[rVV10] Pt3TeS5 [Cm], +1.5% uniaxial strain along [010] (remark: without LO-TO splitting): highest zone-center phonon frequency = 327 cm-1
[PBEsol] α-rhombohedral B, +2.25% uniaxial strain along [11-20], other dimensions held (remark: without LO-TO splitting): highest zone-center phonon frequency = 1163 cm-1
[r²SCAN] Cs2Se [Fm-3m] (remark: without LO-TO splitting): highest zone-center phonon frequency = 89 cm-1
[PBEsol] AgCu [Pm-3m] (remark: without LO-TO splitting): highest zone-center phonon frequency = 200 cm-1
[HSE06] Ba4SrTe5 [R-3m] (remark: without LO-TO splitting): highest zone-center phonon frequency = 144 cm-1
[r²SCAN] Sc3Pb [Pm-3m] (remark: without LO-TO splitting): highest zone-center phonon frequency = 204 cm-1
[PBEsol] Mg2Zn2S3Se [P3m1] (remark: without LO-TO splitting): highest zone-center phonon frequency = 384 cm-1
[CHGNet 0.3.0 (machine-learned potential)] In4P2AsSb [P3m1] (remark: without LO-TO splitting): highest zone-center phonon frequency = 217 cm-1
[r2SCAN+rVV10] AgBO2 [I-42d] (remark: without LO-TO splitting): highest zone-center phonon frequency = 971 cm-1
[r²SCAN] LaSc3S4 [Pm-3m] (remark: without LO-TO splitting): highest zone-center phonon frequency = 378 cm-1
[PET-OMAD-S (machine-learned potential)] MgCdHg2Te4 [I-42m] (remark: without LO-TO splitting): highest zone-center phonon frequency = 236 cm-1
[rVV10] 3R-Ta2CS2 [R-3m] (remark: without LO-TO splitting): highest zone-center phonon frequency = 573 cm-1
[rigid-ion Morse (force field)] SiGe3O8 [P-4], +2.4% biaxial strain in the (001) plane, other dimensions held (remark: doubtful; without LO-TO splitting): highest zone-center phonon frequency = 1020 cm-1
[PBEsol] W2IrCo [Pmmm] (remark: without LO-TO splitting): highest zone-center phonon frequency = 240 cm-1
[HSE06] C49-TiSi2 (remark: without LO-TO splitting): highest zone-center phonon frequency = 476 cm-1
[r²SCAN] MoRu2Ni2 [I4mm], +4.5% shear strain between [001] and [110] (remark: without LO-TO splitting): highest zone-center phonon frequency = 258 cm-1